Simulation summary

Q: What does r2SCAN on r2SCAN+rVV10 geometries give for intact adsorbed Si(OEt)4 on Ru(0001), with a quarter layer of O in hcp hollows (2×2) (coverage 0.99 per nm²)?
A: The work function with the adsorbate is 3.50 eV.

Q: What does r2SCAN on r2SCAN+rVV10 geometries give for reacted Mo(C6H6)2 (split into C6H6Mo (on Mo and O) and C6H6 (with no bond to the surface)) on Mo(110), with half a layer of O in threefold hollows (2×1) (coverage 0.89 per nm²) (remark: other products may be lower)?
A: The work function with the adsorbate is 3.98 eV.

Task: estimate the r2SCAN on r2SCAN+rVV10 geometries result for intact adsorbed SiI4 on clean (110) surface of RuAl (coverage 1.00 × 10¹⁴ cm⁻²) (remark: at best metastable, as a reacted form is lower).
Answer: work function with the adsorbate 5.12 eV

Task: estimate the r2SCAN on r2SCAN+rVV10 geometries result for intact adsorbed BCl3 on Ir(111), with a quarter layer of O in fcc hollows (2×2) (coverage 0.98 per nm²) (remark: partly dissociated, with a bond stretched by over 18%; a bond of the surface opens).
Answer: work function with the adsorbate 6.19 eV

Task: estimate the r2SCAN on r2SCAN+rVV10 geometries result for intact adsorbed benzotriazole on clean (110) surface of NiAl (coverage 1.08 × 10¹⁴ cm⁻²).
Answer: work function with the adsorbate 3.15 eV

Q: What does r2SCAN on r2SCAN+rVV10 geometries give for intact adsorbed AlMe2Cl on bare TiN(100) (coverage 0.86 per nm²)?
A: The work function with the adsorbate is 3.24 eV.